{"compound": "Y4Ge3S12", "space_group": "R3c", "method": "DFT (r2SCAN)", "electron effective mass [m_e]": 3.60}
{"compound": "Ho4GaSbS9", "space_group": "Aea2", "observed": "density = 5.874 g/cm³ (orthorhombic, calculated from X-ray cell)", "method": "DFT (r2SCAN)", "remark": "4f levels left out", "E above hull [meV/atom]": 0.0, "volumetric mass density [g/cm^3]": 5.81, "ΔEf with SOC [eV/atom]": -1.794}
{"compound": "LiY2IrO6 (lithium yttrium iridium oxide)", "space_group": "P21/c", "method": "DFT (r2SCAN)", "formation enthalpy [eV/atom]": -2.60}
{"compound": "Ca-Al compound Ca5Al4", "space_group": "C2/m", "method": "DFT (r2SCAN)", "unscreened free-carrier plasma energy ħω_p [eV]": 2.59, "minimum unscreened plasma energy over polarizations [eV]": 2.02, "lowest plasmon energy ħω_pl [eV]": 11.14, "plasmonic quality factor −ε1/ε2 at 633 nm": 0.41, "solar energy absorption of an opaque layer [%]": 41, "visible transmittance T_vis at a film thickness of 10 nm [%]": 36}
{"compound": "Ti-Ta-Nb compound TiTa6Nb2", "space_group": "P-3m1", "method": "DFT (r2SCAN)", "remark": "metallic, and in good metals electrons carry most of the heat", "B/G": 3.72, "longitudinal wave velocity [km/s]": 4.30, "S-wave velocity VS [km/s]": 1.92, "average elastic wave velocity vm [km/s]": 2.16, "θD [K]": 246, "minimum lattice contribution to the thermal conductivity [W m⁻¹ K⁻¹]": 0.66}
{"compound": "NiMnS4 (nickel manganese sulfide)", "space_group": "Imma", "method": "DFT (r2SCAN)", "magnetic moment [μB per atom]": 0.00}
{"compound": "MgNiMnO(PO4)2", "space_group": "Pnma", "method": "r2SCAN+U", "electron m* (∥ b) [m_e]": 0.34, "conduction-band effective mass along a [m_e]": 3.6, "electron mass parallel to the c-axis [m_e]": 7.8}
{"compound": "Sn3Se4", "space_group": "R-3m", "method": "r2SCAN+rVV10", "bulk elastic modulus [GPa]": 39}
{"compound": "CsSbCl4F2", "space_group": "P42/m", "method": "r2SCAN+rVV10", "electron effective mass in the ab plane [m_e]": 0.90, "electron mass parallel to the c-axis [m_e]": 0.56}
{"compound": "Dy2HgO4", "space_group": "C2/m", "method": "hybrid DFT (HSE06)", "remark": "4f levels left out", "calculated Eg (direct) [eV]": 3.78, "calculated Eg (with SOC) [eV]": 3.68, "calculated lowest direct bandgap including spin-orbit interaction [eV]": 3.78}
{"compound": "TiTa2Mn3", "space_group": "P4/mmm", "method": "DFT (r2SCAN)", "bulk elastic modulus [GPa]": 221}
{"compound": "NaSr3RuO6 (sodium strontium ruthenium oxide)", "space_group": "R-3c", "method": "hybrid DFT (HSE06)", "calculated Eg (direct) [eV]": 2.93}